First-principles data

Zn₃NiO₄ (space group Cmc2₁, #36)
functional: r2SCAN+U
crystal density: 5.61 g/cc
energy relative to competing phases: 88 meV per atom

BaMg5As4 (space group P-3m1)
functional: r2SCAN meta-GGA
crystal density: 3.88 g/cc
energy relative to competing phases: 27 meV per atom
cohesive energy per atom: 3.15 eV per atom

Pa₂BeB₁₀ (space group I4/mmm, #139)
functional: r2SCAN meta-GGA
crystal density: 7.80 g/cc
energy relative to competing phases: 32 meV per atom
cohesive energy per atom: 6.49 eV per atom
density of states at the Fermi energy: 0.42 per eV per atom

U₈NbMo₂Tc (space group Pmmm, #47)
functional: r2SCAN+rVV10
crystal density: 17.70 g/cc
energy relative to competing phases: 72 meV per atom
cohesive energy per atom: 6.12 eV per atom
density of states at the Fermi energy: 1.31 per eV per atom

HfOS (space group P6₃mc, #186)
functional: r2SCAN+rVV10
crystal density: 8.05 g/cc
cohesive energy per atom: 6.93 eV per atom

Li₃Ir₂ (space group P6₃/mmc, #194)
functional: DFT (PBEsol)
crystal density: 9.80 g/cc
energy relative to competing phases: 72 meV per atom
density of states at the Fermi energy: 0.57 per eV per atom

SrNiBN (space group P4/nmm, #129)
functional: r2SCAN meta-GGA
crystal density: 5.40 g/cc
energy relative to competing phases: 29 meV per atom
cohesive energy per atom: 5.19 eV per atom
density of states at the Fermi energy: 0.08 per eV per atom

WMo₃ (space group Fm3̄m, #225)
functional: r2SCAN meta-GGA
crystal density: 12.47 g/cc
energy relative to competing phases: 1 meV per atom
cohesive energy per atom: 6.21 eV per atom
density of states at the Fermi energy: 0.53 per eV per atom

SrPtH₃ (space group C2/c, #15)
functional: r2SCAN+rVV10
crystal density: 7.44 g/cc
energy relative to competing phases: 15 meV per atom
cohesive energy per atom: 3.67 eV per atom

Ca₄MgO₅ (space group C2/m, #12), no spin
functional: r2SCAN+U
crystal density: 3.40 g/cc

HgZnO₂ (space group I4̄2d, #122)
functional: r2SCAN+rVV10
crystal density: 8.73 g/cc
energy relative to competing phases: 99 meV per atom
cohesive energy per atom: 2.99 eV per atom
density of states at the Fermi energy: 0.02 per eV per atom

AgBeCdInPo₄ (space group I4̄, #82)
functional: r2SCAN meta-GGA
crystal density: 7.17 g/cc
energy relative to competing phases: 41 meV per atom
cohesive energy per atom: 2.55 eV per atom
density of states at the Fermi energy: 0.00 per eV per atom